* BaPbSnBiO6 (F-43m): MACE-MPA-0 (machine-learned potential) minimum optical phonon frequency ω_min at the Γ point (imaginary modes negative) -184.5 1/cm
* PtCo2CuAl4 (R-3m): PET-OMat-S (machine-learned potential) minimum optical phonon frequency ω_min at the Γ point (imaginary modes negative) 78.12 1/cm
* SrFeAl2 (#63): PBEsol (remark: not the ground state) minimum optical phonon frequency ω_min at the Γ point (imaginary modes negative) 81.38 1/cm
* Au3Mg4 (#139): PET-OMat-S (machine-learned potential) minimum optical phonon frequency ω_min at the Γ point (imaginary modes negative) 40.68 1/cm
* Hf2Cu2GeSiSb2 (#115): HSE06 minimum optical phonon frequency ω_min at the Γ point (imaginary modes negative) 66.31 1/cm
* CaLaIrNi (#38): PET-OMat-S (machine-learned potential) minimum optical phonon frequency ω_min at the Γ point (imaginary modes negative) 80.13 1/cm
* CsPbSb (#186): vdW-DF-C09 minimum optical phonon frequency ω_min at the Γ point (imaginary modes negative) 27.71 1/cm
* C8H7BrO2Ru (P-1), at 6 GPa: r2SCAN+D3(BJ) minimum optical phonon frequency ω_min at the Γ point (imaginary modes negative) 62.64 1/cm
* Ag3P (#221): WC minimum optical phonon frequency ω_min at the Γ point (imaginary modes negative) -68.86 1/cm
* Ca3Ag2In (#123): PBEsol minimum optical phonon frequency ω_min at the Γ point (imaginary modes negative) 63.45 1/cm
* Fe3Pd3Ni2 (#47): EAM (force field) minimum optical phonon frequency ω_min at the Γ point (imaginary modes negative) 104.8 1/cm
* C8H4Cl2N2 (#15): rVV10 minimum optical phonon frequency ω_min at the Γ point (imaginary modes negative) 37.11 1/cm